Simulation summary

MgZnBiSbN4 (Pc), +1% biaxial strain in the (001) plane
functional: DFT-HSE06
computed min. direct gap: 2.304 eV
median of the energy distribution of optical transitions: 5.471 eV

pyrochlore bismuth stannate
functional: DFT-PBEsol
computed min. direct gap: 2.907 eV

orthorhombic ZrS3 (zirconium trisulfide) (#63), at 4.5 GPa
functional: HSE06+D3(BJ)
computed min. direct gap: 1.588 eV
measured: ZrS3 (ZrSe3 type, P21/m) at ambient pressure: smallest direct gap = 2.57 eV (single crystal, E perpendicular to b, optical absorption)

orthorhombic InAl3NAs3 (#25)
functional: DFT-HSE06
computed min. direct gap: 1.035 eV

YOI (R-3m), +2.4% biaxial strain in the (0001) plane, other dimensions held
functional: HSE06+D3(BJ)
computed min. direct gap: 3.558 eV

trigonal Ga5Al3Se7S (#156), at 0.5 GPa
functional: mTASK
computed min. direct gap: 1.913 eV

trigonal AlB5N6 (#156), -1.2% biaxial strain in the (10-10) plane
functional: PBE0@PBE
computed min. direct gap: 7.057 eV

trigonal KAg3CdC6N6 (#149)
functional: DSH
computed min. direct gap: 6.038 eV

orthorhombic CsMg3ZnPAs2 (#25), -1% biaxial strain in the (010) plane
functional: DFT-HSE06
computed min. direct gap: 1.652 eV
mh* (harmonic average over directions): 0.422 mₑ
median of the energy distribution of optical transitions: 4.771 eV

SeO2 (P212121), at 3 GPa
functional: r2SCAN0
computed min. direct gap: 6.005 eV

monoclinic C6H3Cl3 (#15), -1.6% biaxial strain in the (001) plane
functional: HSE06+D3
computed min. direct gap: 4.848 eV
energy difference ΔE with respect to the unstrained lattice: 0.168 meV atom⁻¹
⟨σ∥⟩ (tension positive): -0.259 GPa

rhombohedral Cu3VSSe3 (#160)
functional: DFT-r2SCAN
computed min. direct gap: 1.381 eV